{"formula": "rhombohedral Y₂C (10-14)/hexagonal InN (10-10), coincidence cell 3", "xc": "r²SCAN+rVV10 with HSE06 band edges", "remark": "this method failed a lab check: a barrier's change between two metals on one substrate", "n-type Schottky barrier [eV]": -1.16, "p-type Schottky barrier [eV]": 1.84}
{"formula": "P63/mmc Nb2AlC(0001) on I-42d CaGeN2(101)", "xc": "r²SCAN+rVV10 with HSE06 band edges", "remark": "this method failed a lab check: a barrier's change between two metals on one substrate", "n-type Schottky barrier [eV]": 1.65, "p-type Schottky barrier [eV]": 2.36}
{"formula": "Rh (001) bonded to Ca-terminated CaSnO₃ (010)", "xc": "r²SCAN+rVV10 with HSE06 band edges", "n-type Schottky barrier [eV]": 0.799}
{"formula": "CdSe (10-10) contacted by Os", "xc": "r²SCAN with HSE06 band edges", "remark": "this method failed a lab check: a barrier's change between two contacts on one III–V crystal; this method failed a lab check: a barrier's change between two nitrides or other such compounds on Si or Ge", "n-type Schottky barrier [eV]": -0.451, "p-type Schottky barrier [eV]": 1.87}
{"formula": "cubic AcH₂ (111)/rhombohedral RbTbSe₂ (0001)", "xc": "r²SCAN+rVV10 with HSE06 band edges", "remark": "this method failed a lab check: a barrier's change between two metals on one substrate; 4f levels left out", "n-type Schottky barrier [eV]": 1.48, "p-type Schottky barrier [eV]": 1.06}
{"formula": "GaP (110) contacted by HfSi₂", "xc": "r²SCAN with HSE06 band edges", "remark": "this method failed a lab check: a barrier's change between two contacts on one III–V crystal; this method failed a lab check: a barrier's change between two nitrides or other such compounds on Si or Ge", "n-type Schottky barrier [eV]": 1.06, "p-type Schottky barrier [eV]": 1.18}
{"formula": "hexagonal Dy (10-10)/orthorhombic GeAsSe (001)", "xc": "r²SCAN+rVV10 with HSE06 band edges", "remark": "this method failed a lab check: a barrier's change between two metals on one substrate; 4f levels left out", "n-type Schottky barrier [eV]": 1.25, "p-type Schottky barrier [eV]": 1.03}
{"formula": "Pm-3n Nb3Ge(111) on P63mc InN(0001)A", "xc": "r²SCAN+rVV10 with HSE06 band edges", "remark": "this method failed a lab check: a barrier's change between two metals on one substrate", "n-type Schottky barrier [eV]": -0.811, "p-type Schottky barrier [eV]": 1.50}
{"formula": "P63/mmc Ti(0001) on P63/m Si3N4(10-10)", "xc": "r²SCAN+rVV10 with HSE06 band edges", "remark": "this method failed a lab check: a barrier's change between two metals on one substrate", "n-type Schottky barrier [eV]": 2.79, "p-type Schottky barrier [eV]": 3.00}
{"formula": "CdS (10-10) contacted by Yb", "xc": "r²SCAN with HSE06 band edges", "remark": "this method failed a lab check: a barrier's change between two contacts on one III–V crystal; this method failed a lab check: a barrier's change between two nitrides or other such compounds on Si or Ge", "n-type Schottky barrier [eV]": -0.243, "p-type Schottky barrier [eV]": 2.41}
{"formula": "hexagonal PtSn (10-10)/tetragonal BaS₃ (100)", "xc": "r²SCAN+rVV10 with HSE06 band edges", "remark": "this method failed a lab check: a barrier's change between two metals on one substrate", "n-type Schottky barrier [eV]": 0.598, "p-type Schottky barrier [eV]": 1.85}
{"formula": "TiN (001) bonded to BeO (10−10)", "xc": "r²SCAN+rVV10 with HSE06 band edges", "n-type Schottky barrier [eV]": 4.25}
{"formula": "Pm-3m MgPd(100) on P4mm BaTiO3(100)", "xc": "r²SCAN+rVV10 with HSE06 band edges", "remark": "this method failed a lab check: a barrier's change between two metals on one substrate", "n-type Schottky barrier [eV]": 0.00725, "p-type Schottky barrier [eV]": 3.28}
{"formula": "tetragonal MoO₂ (100)/hexagonal AlN (11-20)", "xc": "r²SCAN+rVV10 with HSE06 band edges", "remark": "this method failed a lab check: a barrier's change between two metals on one substrate", "n-type Schottky barrier [eV]": 3.41, "p-type Schottky barrier [eV]": 2.23}
{"formula": "BP (001) contacted by Sc", "xc": "r²SCAN with HSE06 band edges", "remark": "this method failed a lab check: a barrier's change between two contacts on one III–V crystal; this method failed a lab check: a barrier's change between two nitrides or other such compounds on Si or Ge", "n-type Schottky barrier [eV]": 1.00, "p-type Schottky barrier [eV]": 0.947}
{"formula": "hexagonal La (0001)/cubic BP (111)B", "xc": "r²SCAN+rVV10 with HSE06 band edges", "remark": "this method failed a lab check: a barrier's change between two metals on one substrate", "n-type Schottky barrier [eV]": 0.456, "p-type Schottky barrier [eV]": 1.49}
{"formula": "tetragonal TaO₂ (110)/trigonal Pd₃P₂S₈ (0001)", "xc": "r²SCAN+rVV10 with HSE06 band edges", "remark": "this method failed a lab check: a barrier's change between two metals on one substrate", "n-type Schottky barrier [eV]": 0.769, "p-type Schottky barrier [eV]": 1.75}
{"formula": "GaP (001) contacted by K", "xc": "r²SCAN with HSE06 band edges", "remark": "this method failed a lab check: a barrier's change between two contacts on one III–V crystal; this method failed a lab check: a barrier's change between two nitrides or other such compounds on Si or Ge", "n-type Schottky barrier [eV]": 0.729, "p-type Schottky barrier [eV]": 1.51}
{"formula": "Fd-3m PrPt2(110) on I-42d AgAlTe2(101)", "xc": "r²SCAN+rVV10 with HSE06 band edges", "remark": "this method failed a lab check: a barrier's change between two metals on one substrate; 4f levels left out", "n-type Schottky barrier [eV]": 0.801, "p-type Schottky barrier [eV]": 1.16}
{"formula": "cubic Au (110)/tetragonal BaTiO₃ (110), coincidence cell 2", "xc": "r²SCAN+rVV10 with HSE06 band edges", "remark": "this method failed a lab check: a barrier's change between two metals on one substrate", "n-type Schottky barrier [eV]": 0.504, "p-type Schottky barrier [eV]": 2.78}
{"formula": "P-3m1 Sc2C(0001) on F-43m AlSb(111)B", "xc": "r²SCAN+rVV10 with HSE06 band edges", "remark": "this method failed a lab check: a barrier's change between two metals on one substrate", "n-type Schottky barrier [eV]": 1.19, "p-type Schottky barrier [eV]": 0.360}
{"formula": "Ga (010) bonded to Li₃PO₄ (110)", "xc": "r²SCAN+rVV10 with HSE06 band edges", "n-type Schottky barrier [eV]": 4.85}
{"formula": "cubic Co₂MnGe (100)/orthorhombic PdS₂ (001)", "xc": "r²SCAN+rVV10 with HSE06 band edges", "remark": "this method failed a lab check: a barrier's change between two metals on one substrate", "n-type Schottky barrier [eV]": 0.456, "p-type Schottky barrier [eV]": 0.450}
{"formula": "monolayer antimonene supported on Ir (100)", "xc": "r²SCAN+rVV10 with HSE06 band edges", "remark": "the sheet didn't stay whole; this method failed a lab check: a barrier's change between two contacts, against spectra", "n-type Schottky barrier [eV]": 0.969, "p-type Schottky barrier [eV]": 0.501}
{"formula": "hexagonal PtSb (10-10)/tetragonal BaWO₄ (001)", "xc": "r²SCAN+rVV10 with HSE06 band edges", "remark": "this method failed a lab check: a barrier's change between two metals on one substrate", "n-type Schottky barrier [eV]": 2.70, "p-type Schottky barrier [eV]": 3.52}
{"formula": "cubic ThSe (100)/orthorhombic SnS (100)", "xc": "r²SCAN+rVV10 with HSE06 band edges", "remark": "this method failed a lab check: a barrier's change between two metals on one substrate", "n-type Schottky barrier [eV]": -0.0791, "p-type Schottky barrier [eV]": 1.31}
{"formula": "monolayer ZrS₂ supported on Ir (100)", "xc": "r²SCAN+rVV10 with HSE06 band edges", "remark": "the sheet didn't stay whole; this method failed a lab check: a barrier's change between two contacts, against spectra", "n-type Schottky barrier [eV]": 0.744, "p-type Schottky barrier [eV]": 1.24}
{"formula": "monolayer WSe₂ supported on Ir (111)", "xc": "r²SCAN+rVV10 with HSE06 band edges", "remark": "this method failed a lab check: a barrier's change between two contacts, against spectra", "n-type Schottky barrier [eV]": 0.985, "p-type Schottky barrier [eV]": 0.764}
{"formula": "hexagonal Ti₂AlN (0001)/tetragonal GeO₂ (100), coincidence cell 3", "xc": "r²SCAN+rVV10 with HSE06 band edges", "remark": "this method failed a lab check: a barrier's change between two metals on one substrate", "n-type Schottky barrier [eV]": -0.208, "p-type Schottky barrier [eV]": 3.96}
{"formula": "I4/mcm Ta2Ni(211) on F-43m InSb(110)", "xc": "r²SCAN+rVV10 with HSE06 band edges", "remark": "this method failed a lab check: a barrier's change between two metals on one substrate", "n-type Schottky barrier [eV]": -0.240, "p-type Schottky barrier [eV]": 0.329}
{"formula": "cubic TiN (100)/cubic AlSb (110)", "xc": "r²SCAN+rVV10 with HSE06 band edges", "remark": "this method failed a lab check: a barrier's change between two metals on one substrate", "n-type Schottky barrier [eV]": 1.02, "p-type Schottky barrier [eV]": 0.538}
{"formula": "tetragonal CoSn₂ (100)/cubic HfO₂ (111)", "xc": "r²SCAN+rVV10 with HSE06 band edges", "remark": "this method failed a lab check: a barrier's change between two metals on one substrate", "n-type Schottky barrier [eV]": 1.86, "p-type Schottky barrier [eV]": 3.57}